tetragonal rutile tin dioxide, S_O, net spin 0 μB at charge +6 and 1 μB at charge +5, in a metastable form at charge +5 | HISS (remark: it has rearranged away from the named sites; one charge is never the lowest (negative U); the same atoms are lower as another defect; an unsure charge correction; such values missed their lab check) | relaxation energy in charge state +6, from the equilibrium geometry of charge state +5 3.19 eV
amorphous indium-zinc oxide (1:3 In:Zn), Zn atom (bonded to 3 O; to 4 O without the defect; 1.78 Å from the defect) at an O vacancy (charge 0; the missing O was bonded to 1 In and 3 Zn; nearest metals Zn at 1.6 Å, Zn at 1.8 Å, Zn at 1.8 Å, In at 2.6 Å and Zn at 3.1 Å) | LAK on r2SCAN geometries (remark: such values missed their lab check; a learned potential made the glass) | nuclear quadrupole coupling constant C_Q of ⁶⁷Zn 21.3 MHz
amorphous indium-zinc oxide (1:1 In:Zn), O atom (neighbours Zn at 1.99 Å (which has 4 O), Zn at 2.05 Å (4 O), Zn at 2.06 Å (4 O), In at 2.26 Å (5 O)), defect-free, quenched sample 6 | LAK ΔSCF on r2SCAN geometries (remark: not checked against measurements; a learned potential made the glass) | O 1s XPS binding energy shift vs. the mean over O atoms in the defect-free film 0.01 eV
wurtzite AlN with Si on 8.33% of the cation sites and C on 8.33% of the anion sites, stress-free, one quasi-random Al44Si4C4N44 cell, lowest unconstrained path found for polarization reversal in 48 formula units | r2SCAN+rVV10 (remark: not checked against measurements) | ΔEsw (switching barrier) 97.1 meV per formula unit
4H-SiC (P63mc), O on C's site next to Ti on Si's site, 4H polytype, charge +1, spin 1/2, on the hexagonal site of C and the quasi-cubic site of Si, about Cs symmetry, nucleus: Si with 4 C at 1.83 to 1.91 Å, 3.11 Å from the atom with the most spin, mean of 2 alike | r2SCAN on HSE06 geometries | net spin within the atom's Voronoi cell 0.008 electrons
bare Mo(110), N atom (bonded to 2 C and Hf, and to Mo of the surface) of intact adsorbed HfCp(NMe2)3, coverage 0.89 per nm² | r2SCAN on r2SCAN+rVV10 geometries (remark: partly dissociated, with a bond stretched by over 18%) | initial-state Bader charge of N (no core hole) -1.27 e | atoms-in-molecules (AIM) charge on N with the core vacancy present and its charge counted -1.21 e | gain in QTAIM electron population of the adsorbate due to the core hole (exaggerates the charge transfer) 0.64
reaction Ru(EtCp)2* → Ru(cyclo[C(CHCH3)CHCHCHCH])(EtCp)* + H* on Al-terminated RuAl(100) precovered with 1.9 (EtCp) per nm², 1.61 nm² cell | RPBE//rev-vdW-DF2 (remark: the layer has a lower arrangement that the search missed; the layer rearranges into a higher form than its reference, and a lower one may exist; the search may have missed a lower arrangement of the layer; the reactant is unbound in this method, so this means little) | ETS − EIS, with the adsorbed reactant as initial state 2.62 eV
tetragonal (P42/nmc) HfO2 co-doped with 6.25 at.% Y and 6.25 at.% Ta (cation basis), clamped to the polar phase's (001) plane at -2% biaxial strain, in its own lowest orientation, one quasi-random Hf28Y2Ta2O64 cell | r2SCAN+rVV10 (remark: the tetragonal cell is distorted, and is tetragonal only on average) | mean bond length around Y 2.294 Å
amorphous indium gallium zinc oxide with an atomic ratio of In:Ga:Zn = 1:2:1, O atom (bonded to 1 In, 1 Ga and 1 Zn; 3.24 Å from the defect) at an O vacancy (charge +2; the missing O was bonded to 1 In and 2 Ga; nearest metals In at 2.4 Å, Ga at 2.4 Å, Zn at 2.7 Å, Zn at 2.8 Å and Zn at 3.0 Å) | LAK on r2SCAN geometries (remark: such values missed their lab check; a learned potential made the glass) | NQCC C_Q for ¹⁷O -3.73 MHz
amorphous InGaZnO4 surface carrying 6.9 × 10¹⁴ OH/cm², band of the bend of OH bonded to Ga and In (the lower in wavenumber of 2 such; one mode per cell) at the reacting site before the step O-H* + Si2Cl6 → O-Si(SiCl3)Cl2* + HCl (SiCl3 = trichlorosilyl), 1.2 nm² cell | r2SCAN+rVV10 (remark: such values missed their lab check in r2SCAN+rVV10; one small patch, and a learned potential made the glass; less sure, as it couples to atoms that were held) | ω_harm 392 1/cm | harmonic band position after H → D exchange 317 1/cm
initially bare α-Al2O3(1-102), after replacing 4.1 O per nm² by S, reaction O(surface) + H2S(g) → S(surface) + H2O(g), 1.22 nm² cell | r2SCAN+rVV10 (remark: not checked against measurements) | average reaction energy from zero to this coverage 0.71 eV | average ΔE of reaction over the coverage range from 1.6 per nm² to the present coverage 0.75 eV
surface reaction SiH3Cl* → SiH2Cl* + H* on silicon-terminated CoSi2(111) precovered with 1.8 PF3/nm², 1.12 nm² cell | RPBE//rev-vdW-DF2 (remark: the saddle is mainly another motion than the bond's breaking; DFT didn't follow the whole path; the reactant is unbound in this method, so this means little) | ETS − EIS, with the adsorbed reactant as initial state 0.66 eV
h-BN (P63/mmc), vacancy of B, net spin 2 μB at charge -1 and 1 μB at charge -2 | HISS (remark: one vibration describes it poorly; such values missed their lab check) | Huang–Rhys S of the final charge state -1 after a vertical transition at the geometry of charge state -2 47 | effective mode energy in charge state -1, one-dimensional -1/-2 configuration coordinate 29 meV | Huang–Rhys S of the final charge state -2 after a vertical transition at the geometry of charge state -1 9.6 | effective mode energy in charge state -2, one-dimensional -1/-2 configuration coordinate 82 meV | photoluminescence linewidth at 0 K for recombination of a valence-band hole with the defect in charge state -2 0.38 eV
cyclic adsorbate cyclo[C(CH3)(O)CHCCCH] on a Rh(100) slab | rev-vdW-DF2 | shortest O-Rh distance (adsorbate O, surface Rh) 2.13 Å | shortest C-Rh distance (adsorbate C, surface Rh) 2.03 Å | longest carbon-carbon bond length in the adsorbate 1.55 Å | C–O bond length in the adsorbate 1.49 Å
gaseous BH2(NHtBu), name: (tert-butylamino)borane | binary-encounter-Bethe (BEB) theory on G0W0 levels//ωB97X-D3(BJ) (remark: not checked against measurements) | total electron-impact ionization cross section at 12 eV 0.247 Å² | total electron-impact ionization cross section at 15 eV 1.72 Å² | total electron-impact ionization cross section at 20 eV 5.49 Å² | total electron-impact ionization cross section at 30 eV 11.1 Å² | total electron-impact ionization cross section at 50 eV 15.6 Å² | total electron-impact ionization cross section at 70 eV 16.5 Å²
Si-Br hydrolysis of Si(SiH3)3-Br by H2O (halogen-etched Si cluster model, aqueous), 4 further explicit waters, in pure water, associative path | PBE0-D3(BJ)/SMD//B3LYP-D4 (remark: this method missed its lab check; the change with temperature is unreliable; rough, as its top isn't a saddle) | base-10 logarithm of the per-bond Eyring rate (s⁻¹) in neat water at 80 °C 5.7 | base-10 logarithm of the per-bond Eyring rate (s⁻¹) in neat water at 160 °C 5.6
unfunctionalized NiAl(110), ordered monolayer of the alcohol C18H38O (R-OH → RO* + ½ H2, R = octadecyl), 4.33 molecules per nm², 1 per cell | rev-vdW-DF2 (remark: this kind of calculation missed its lab check; such changes were mostly too negative) | ΔWF upon coating -1.92 eV
amorphous Al2O3 on amorphous In3GaZn2O8, added S atom (bonded to 2 O at 1.64 to 1.66 Å with an angle of 98°; 1.3 Å into the amorphous In3GaZn2O8 from the interface) at an O vacancy with added S (charge +4; 1.3 Å into the amorphous In3GaZn2O8 from the interface) in a stack | PBEsol ΔSCF on HSE06 geometries (remark: atoms' shifts narrowly missed their lab check; one small model of the interface; includes a wider rearrangement of the stack; atoms move off their sites; the passivant doesn't stay bonded at the defect) | S 2p3/2 BE vs. amorphous In3GaZn2O8 VBM (calibrated to one measured line) 164.16 eV
bond-breaking step H2O* → OH* + hydrogen adatom on ruthenium (0001) with a preadsorbed C2H5 density of 5.9 nm⁻², 1.02 nm² cell | RPBE//rev-vdW-DF2 | ETS − EIS, with the adsorbed reactant as initial state 1.11 eV | ETS − E(separately adsorbed products) 1.01 eV | TS energy vs. gas-phase reactant 1.12 eV
gaseous HfCp2F2, name: bis(cyclopentadienyl)difluorohafnium | G0W0@ωB97X-D3(BJ)//ωB97X-D3(BJ) (remark: not checked against measurements) | ionisation energy of occupied level 19, counted from the highest, degenerate levels grouped 33.8 eV
nitrogen substituting for oxygen in amorphous indium gallium zinc oxide (In:Ga:Zn = 2:3:1), at an O site originally bonded to Ga at 1.98 Å, In at 2.14 Å, In at 2.20 Å, In at 2.28 Å | HSE06 hybrid DFT (remark: a learned potential made the glass; not checked against measurements, and a related check on crystals missed; a single hole may be bound too weakly; one site in one model) | effective correlation energy U_eff -1.88 eV
few-layer WSe2 (N = 6) with AbA BcB CaC BcB CaC AbA stacking, sites lettered from the bottom, anions in capitals | r2SCAN+rVV10 (remark: not checked against measurements) | fraction of the CBM probability density in layer 5 from the bottom 12 % | fraction of the CBM probability density in layer 6 from the bottom 2 %
initially adsorbate-free Si(111)-(2×2) with adatoms and rest atoms, bearing 2.0 adsorbed HCl per nm², reaction HCl(g) → HCl(surface, split or whole), 1.53 nm² cell | RPBE//r2SCAN+rVV10 (remark: r2SCAN+rVV10 missed its lab check on metals; a rebuilt layer, which a real surface needn't reach) | average reaction energy from zero to this coverage -2.47 eV | average ΔE of reaction over the coverage range from 0.7 per nm² to the present coverage -2.49 eV
zinc blende Al0.67Sc0.33N with Zn on 8.33% of the cation sites and Si on 8.33% of the cation sites, stress-free, one quasi-random Al24Sc16Si4Zn4N48 cell | r2SCAN+rVV10 | effective coordination number around Al 4.0 | mean bond length around Al 1.905 Å | effective coordination number around Sc 3.9 | mean bond length around Sc 2.068 Å | effective coordination number around Zn 3.9 | mean bond length around Zn 2.043 Å
gaseous BH2(NiPr2), name: (diisopropylamino)borane | B2GP-PLYP-D3(BJ)//ωB97X-D3(BJ) (remark: not checked against measurements) | adiabatic IE 8.60 eV
interstitial O in amorphous In-Zn-O with an In/Zn atomic ratio of 5/1, at a site where it rests at charge 0 as a peroxide ion, with O bonded to In at 2.13 Å, In at 2.21 Å, and O bonded to In at 2.14 Å, In at 2.33 Å, In at 2.63 Å, Fermi level at the conduction band minimum, against ½O2 | DD-PBE0 (remark: a learned potential made the glass; not checked against measurements, and a related check on crystals missed; one site in one model; includes a lasting rearrangement of the glass) | defect formation energy, q = -2 -0.39 eV
α-cristobalite SiO2(101) with 4.9 single silanols per nm², band of the O-H stretch of weakly hydrogen-bonded OH bonded to Si (the higher in wavenumber of 2 such; 3 modes per cell) at the reacting site before the step O-HfCl3* + Me2NNH2 → O-HfCl2(NHNMe2)* + HCl (earlier: HfCl4 binds at O-H and loses Cl as HCl), 1.6 nm² cell | r2SCAN+rVV10 (remark: such values missed their lab check in r2SCAN+rVV10) | intensity-weighted mean harmonic frequency 3773 1/cm | harmonic band position after H → D exchange 2748 1/cm
platinum (Pt) (No. 225), (553)-oriented surface, unreconstructed, vicinal to (111) | r2SCAN+rVV10 on rescaled PBEsol geometries (remark: not checked against measurements) | workfunction 5.60 eV [experimental value: Pt (Fm-3m): work function 5.4 eV]
regular Si-N bond near the nitrided SiO2/4H-SiC interface on the polar faces, 0.3 Å into the amorphous SiO2 from interface 1, the Si face, (0001), of 4H-SiC against nitrided SiO2, total charge 0, reaction: Si-N + HF → Si-F + H-N | r2SCAN meta-GGA (remark: one path at one site in one model; an end point may not be fully relaxed; not checked against measurements) | formation energy of the final state from the neutral site and gas-phase HF 0.86 eV
iridium (Ir) (No. 225), randomly distributed substitutional V on Ir sites, 2.9 per 100 lattice sites | DFT (PBEsol) | N(EF) 0.89 states/(eV atom)
reactant complex of the gas-phase protolysis Ti(CH3CH(CH3)O)4 + HI → Ti(CH3CH(CH3)O)3I + CH3CH(CH3)OH, singlet | ωB97X-D3(BJ) | entropy relative to the separated reactants at 298 K and 1 bar -154.4 J/(mol K) | sum of Hirshfeld atomic charges Σq over the fragment from reactant 1 0.38 e
CrF3(01-12) surface at its five-coordinated site, reaction Cr* + F* + HCl(g) → CrCl* + HF(g) at a top Cr atom (originally bonded to 5 F), 1.27 nm² cell | RPBE//r2SCAN+rVV10 (remark: not checked against measurements; a state may be metastable) | ΔE_uptake of the ligand 0.10 eV